Simulation summary

Within r2SCAN+rVV10, polar orthorhombic Hf0.5Zr0.5O2 (space group Pca2_1) with 3.12% of the cations replaced by Ba and 3.12% by W (fully relaxed, one Hf15Zr15BaWO64 SQS, uniform shift-across (SA) switching path through Pbcm, O passing through the cation planes) is found to have a volume per cation at the transition state of 33.27 Å^3 and a calculated electronic band gap (at the transition state) of 2.6 eV. Within r2SCAN+rVV10, non-polar orthorhombic (Pbcn) Hf0.5Zr0.5O2 with Ba on 6.25% of the cation sites and W on 6.25% of the cation sites (stress-free, one quasi-random Hf14Zr14Ba2W2O64 cell) is found to have an average volume per cation of 36.52 Å^3. Mg-Ge co-doped wurtzite GaN with 8.33% Mg and 8.33% Ge on the cation sites (stress-free, one Ga40Mg4Ge4N48 SQS, most favourable unconstrained ferroelectric reversal path identified in a cell of 48 f.u.) was studied in r2SCAN+rVV10, where its volume per cation at the transition state equals 23.32 Å^3, its c/a ratio at the transition state equals 1.643 and its calculated electronic band gap (at the transition state) equals 1.9 eV. Within r2SCAN+rVV10, rocksalt-structured Al0.75Sc0.25N with 2.08% of its cation sites taken by Zn and 2.08% by Hf (0 GPa, Al34Sc12HfZnN48 quasirandom supercell, single configuration) is found to have an average volume per cation of 18.39 Å^3. Within r2SCAN+rVV10, AlN in the wurtzite structure with 25% Mg and 25% Hf cation substitution in the form of all-dopant cation columns along the c direction (Al24Mg12Hf12N48 supercell, zero stress) is found to have an average volume per cation of 23.68 Å^3, a c/a ratio of 1.491 and an internal parameter u averaged over the cell of 0.4067. Within r2SCAN+rVV10, vacancy-compensated Lu-doped Pca2₁ HfO2, Lu on 6.25% of cation sites and vacancies on 1.56% of O sites (-2% biaxially strained (111) film, disorder represented by a single Hf30Lu2O63 SQS, concerted polarization flip along the tetragonal pathway) is found to have a volume per cation at the transition state of 33.07 Å^3 and a calculated electronic band gap (at the transition state) of 4.3 eV. polar orthorhombic (Pca21) HfO2 with Gd on 6.25% of the cation sites and compensating vacancies on 1.56% of the O sites (clamped to the polar phase's (001) plane at +2% biaxial strain, in its own lowest orientation, one quasi-random Hf30Gd2O63 cell) was studied in r2SCAN+rVV10, where its average volume per cation equals 34.26 Å^3 and its average in-plane normal stress, (σ1 + σ2)/2, tension positive equals 5.7 GPa. Within r2SCAN+rVV10, layered hexagonal (held flat) AlN with Zn on 16.7% of the cation sites and Hf on 16.7% of the cation sites (clamped to the wurtzite phase's (0001) plane at 0% biaxial strain, one quasi-random Al32Zn8Hf8N48 cell) is found to have an average volume per cation of 20.62 Å^3, a c/a ratio of 1.435 and an average in-plane normal stress, (σ1 + σ2)/2, tension positive of -24.9 GPa.